Simulation summary

[HSE12] AgCdScSe3 (space group Cm): theoretical Eg^dir = 2.526 eV